First-principles data

formula, symmetry, system, functional, result
tetragonal GaIr2O6, No. 136, (100) facet, r²SCAN, workfunction 6.61 eV
rhombohedral Zn3BeTe4, No. 160, -, r²SCAN, ε∞ (r2SCAN) 7.57
MgIrSn, Fddd, -, r²SCAN, formation enthalpy -0.36 eV per atom
monoclinic In3SbAsP, No. 8, -, "the study of doping limits (r²SCAN+rVV10, against HSE06's band edges)", n-type doping limit below the conduction band minimum -0.84 eV
trigonal PdAg4Au7, No. 164, -, r²SCAN, volume per atom 17.2 Å³ per atom
Lu2Hf3ZrC3N3, Pmma, -, r²SCAN, bulk modulus B0 227 GPa
orthorhombic Ba2NbAs3, No. 62, -, r²SCAN+rVV10, formation enthalpy -1.11 eV per atom
tetragonal TiZnSb2, No. 122, (100) facet, r²SCAN+rVV10, surface formation energy 0.40 J/m^2
rhombohedral LaNi3, No. 166, (0001) facet, r²SCAN+rVV10, surface formation energy 1.34 J/m^2
orthorhombic PdPt5, No. 65, -, r²SCAN, bulk modulus B0 249 GPa
rhombohedral Na2CaAu3As3, No. 167, -, r²SCAN, formation enthalpy -0.57 eV per atom
KFeP2O7, P21/c, -, r²SCAN+U, formation energy of a surface O vacancy 3.96 eV
monoclinic La47ScNi15B, No. 8, spin-restricted, r²SCAN, volume per atom 30.0 Å³ per atom
RbMgCl3, Pm-3m, Cl vacancy, the study of a defect in DD-RSH-CAM (with r²SCAN+rVV10's lattice and size correction), "anion vacancy donor level below the conduction band minimum (DD-RSH-CAM) 1.83 eV; defect acceptor ionization energy EA − EV from DD-RSH-CAM 6.11 eV; min(ET − EV, EC − ET) for the deepest defect level in DD-RSH-CAM 1.83 eV"
Ba3SrC6, Pm, -, r²SCAN+rVV10, bulk modulus B0 54 GPa
triclinic Cs2Pt(TeO3)Cl2, No. 2, (001) facet, band alignment in G0W0 (on r²SCAN's bands), ionisation potential of the most stable crystal face from one-shot GW 6.03 eV; EA (G0W0) 2.10 eV
rhombohedral ScB3C3, No. 167, (10-17) facet, r²SCAN, surface formation energy 1.80 J/m^2
monoclinic RbBaHf6N9, No. 5, -, r²SCAN, bulk modulus B0 143 GPa
CrVO4-type indium orthophosphate, -, -, HSE, formation enthalpy -2.13 eV per atom
tetragonal Pd2Pt2Be3, No. 139, -, r²SCAN, formation enthalpy -0.62 eV per atom
BaLa5Hf12N18, C2/m, -, r²SCAN, formation enthalpy -1.80 eV per atom
Y2Mg7OsAu8Sn9, Imm2, -, GGA-PBEsol, volume per atom 22.6 Å³ per atom
orthorhombic Cs2AgAsTe4, No. 70, (115) facet, r²SCAN+rVV10, surface formation energy 0.26 J/m^2
trigonal Ce6UO15, No. 156, -, r²SCAN, shear modulus 62 GPa; Young's modulus 165 GPa